Simulation summary

Within DFT-r2SCAN, Zr2Ni2GaBi in I-42d is found to have an elastic constant (C11) of 238 GPa, an elastic constant (C12) of 73.0 GPa, an elastic constant (C13) of 70.7 GPa, an elastic constant (C33) of 235 GPa, an elastic constant (C44) of 68.9 GPa and an elastic constant (C66) of 69.9 GPa. Within r2SCAN+rVV10, LaAgSn2Se4 in P2/m is found to have a nearest neighbours (Ag–Se) of 2.96 Å, a nearest neighbours (La–Se) of 2.98 Å and a nearest neighbours (Sn–Se) of 2.99 Å. Within r2SCAN+U, AmMo(PO4)2 in C2/m is found to have a calculated least direct gap of 0.73 eV and a calculated band gap with spin-orbit coupling of 0.63 eV. Within DFT-r2SCAN, Pd12Cu6Bi in R-3 is found to have a states at Fermi level with spin-orbit coupling of 0.62 per eV per atom. Within DFT-r2SCAN, TbScGe2O7 in C2 is found to have a distance to the next valence band of 0.10 eV. Within r2SCAN+rVV10, BiCuSnTe3 in P21/m is found to have a plasma frequency of 2.28 eV, a rms Fermi velocity of 4.84 ×10⁵ m/s, a resistivity times mean free path of 51.0 ×10⁻¹⁶ Ω m², a lowest plasma frequency of 0.67 eV, a highest plasma frequency of 2.78 eV and a resistivity times mean free path along best axis of 32.7 ×10⁻¹⁶ Ω m². Within DFT-r2SCAN, Fe3Al2Si4 in Cmcm is found to have an interband ε2 (3 eV) of 14 and an interband ε2 (5 eV) of 21. Hf4Ru3Cu in Pmmm was studied in DFT-r2SCAN, where its mean Bader basin volume (Hf) equals 13.4 Å³, its mean Bader basin volume (Ru) equals 21.5 Å³ and its mean Bader basin volume (Cu) equals 16.9 Å³. Hf3RhN in Cmcm was studied in DFT-r2SCAN, where its resistivity times mean free path along worst axis equals 39.7 ×10⁻¹⁶ Ω m². Within DFT-r2SCAN, CaCu2AgAs2 in P-3m1 is found to have a mean Bader charge (Ca) of 1.43 e, a mean Bader charge (Cu) of 0.11 e, a mean Bader charge (Ag) of 0.16 e and a mean Bader charge (As) of -0.91 e. NdRh3B2 in P6/mmm was studied in DFT-r2SCAN, where its states at the Fermi level per eV per atom of its element (Nd 5d) equals 0.54, its states at the Fermi level per eV per atom of its element (Rh 4d) equals 0.46 and its states at the Fermi level per eV per atom of its element (B 2p) equals 0.29. Within r2SCAN+U, rhodonite (manganese metasilicate) is found to have an electron mass (at 29° from the normal to the ac plane) of 0.42 m_e, an electron mass (at 11° from a) of 0.46 m_e and an electron mass (at 27° from c) of 0.48 m_e. CaWB4 in P6/mmm was studied in DFT-r2SCAN, where its absorption of a small sphere in water (400 to 700 nm) equals 16 μm²/μm³ and its absorption of a small sphere in water (700 to 1350 nm) equals 6.1 μm²/μm³. lead hexaselenohypodiphosphate (Pb2P2Se6) in P21/c was studied in r2SCAN+rVV10, where its elastic constant (C11) equals 50.7 GPa, its elastic constant (C12) equals 26.0 GPa, its elastic constant (C13) equals 27.1 GPa, its elastic constant (C22) equals 48.4 GPa, its elastic constant (C23) equals 32.4 GPa and its elastic constant (C33) equals 54.5 GPa. K2Sn3Cl8 in C2/m was studied in r2SCAN+rVV10, where its nearest neighbours (Sn–Cl) equals 2.66 Å and its nearest neighbours (K–Cl) equals 3.10 Å. Within DFT-r2SCAN, Na2Cd2TeO6 in C2/m is found to have an electron mass (at 2° from the normal to the ab plane) of 0.46 m_e and an electron mass (across that direction) of 0.33 m_e.